MgAlAsTe [P3m1] was studied in r²SCAN+rVV10, where its density equals 4.29 g/cm³, its energy above competing phases equals 190 meV/atom and its cohesive energy equals 3.41 eV/atom. Sc3P [Pnma] was studied in r2SCAN, where its formation energy equals -0.89 eV/atom. Within r2SCAN, Pt₃Ge₂ [Cmcm, #63] is found to have a net magnetic moment of 0.00 μB/atom. La4O4SeS [P-3m1] was studied in r2SCAN, where its density equals 5.97 g/cm³, its energy above competing phases equals 0 meV/atom and its cohesive energy equals 6.68 eV/atom. Within r²SCAN, of the electrons alone, at long wavelengths, Li₃LuF₆ [C2, #5] is found to have a birefringence of 0.034 and a refractive index of 1.427. Within r²SCAN, of the electrons alone, at long wavelengths, LiLuO₂ [I4₁/amd, #141] is found to have a refractive index of 1.910 and a birefringence of 0.016. Within r²SCAN+rVV10, Tl2Ag2ThTe4 [C2/m] (remark: without LO-TO splitting) is found to have a highest zone-center phonon frequency of 139 cm-1. Within HSE06, BiSbF₆ [R3, #146] is found to have a calculated band gap of 6.23 eV. Within r²SCAN+rVV10, MnGeTe2 [Pm] is found to have a density-of-states mass of the electrons of 0.21 mₑ, an electron mass in the lightest direction of 0.16 mₑ, an electron mass in the heaviest direction of 0.25 mₑ, an electrons' distance to the next band at their edge of 0.50 eV, a density-of-states mass of the holes of 0.12 mₑ and a hole mass in the lightest direction of 0.08 mₑ. PtS [P42/m] was studied in HSE06, where its calculated band gap equals 1.27 eV. Measurements on PtS (P42/mmc) find an optical gap of 0.8 eV (300 K, direct). Within r²SCAN+rVV10, BaAc₂Te₃S₃ [Pmmn, #59] is found to have a least plasma energy over polarisations of 0.11 eV, a share of sunlight that a flat surface absorbs of 42 %, a plasmonic quality −ε1/ε2 at 1064 nm of 6.36, a reflectance at 1064 nm of 70 %, a transmittance of daylight through a film 10 nm thick of 89 % and a contrast of the reflectance between polarisations at 1064 nm of 74 points. Al₃BS₆ [Cm, #8] was studied in r2SCAN, where its density equals 2.06 g/cm³ and its cohesive energy equals 4.41 eV/atom. cinnabar (HgS) (carriers: electrons) was studied in a calculation of masses (PBEsol's bands fitted to HSE06's, with spin-orbit coupling), where its electron mass in HSE06, in the lightest direction equals 0.33 mₑ, its electron mass in HSE06, in the heaviest direction equals 0.63 mₑ, its density-of-states mass of the electrons in HSE06 equals 0.54 mₑ, its assured density-of-states mass of the electrons in HSE06 equals 0.54 mₑ, its complexity factor of the electrons in HSE06 equals 1.2 and its assured complexity factor of the electrons in HSE06 equals 1.2. BaSr₂Au [R3̄m, #166] was studied in linear response in PBEsol, where its electron-phonon coupling λ equals 0.36. Within r²SCAN, of the electrons alone, at long wavelengths, NaBF₄ [I4₁/a, #88] is found to have a refractive index of 1.351 and a birefringence of 0.001. Measurements on NaBF4 (ferruccite) find a refractive index of 1.3012 (at 589 nm, orthorhombic). Within r2SCAN, alpha-SnWO₄ is found to have a formation energy of -2.02 eV/atom. Experimentally, SnWO4 (phase not stated) has a formation enthalpy of -1163 kJ/mol (298 K).